At the r²SCAN level, body-centered cubic Ag shows a N(E) within ~0.4 eV of E_F of 0.260 states/eV per atom.

At the GGA-PBE level, perovskite-type ScRh3B shows a N(E) within ~0.4 eV of E_F of 0.534 states/eV per atom.

At the r²SCAN level, Mo substituting for Nb in NbPb2 in P6222 (11.1% Mo) shows a N(E) within ~0.4 eV of E_F of 0.565 states/eV per atom.

At the GGA-PBEsol level, P substituting for C (site 4 of 5) in Al4HfZrC5 in R3m (1 in 15) shows a N(E) within ~0.4 eV of E_F of 0.136 states/eV per atom.

At the GGA-PBE level, As on the Si site (As_Si) in Si1 Ti1 in Cmmm (under +0.8% of biaxial strain in the (010) plane, 1 in 16) shows a N(E) within ~0.4 eV of E_F of 0.605 states/eV per atom.

According to r²SCAN, N5 Sc4 Y1 in I4/mmm has a N(E) within ~0.4 eV of E_F of 0.016 states/eV per atom.

At the GGA-PBEsol level, Mo on the Zr site (Mo_Zr) in Fe1 V3 Zr2 in R-3m (1 in 8) shows a N(E) within ~0.4 eV of E_F of 0.977 states/eV per atom.

According to GGA-PBEsol, B1 In1 Sc3 in R-3m (remark: doubtful) has a N(E) within ~0.4 eV of E_F of 0.826 states/eV per atom.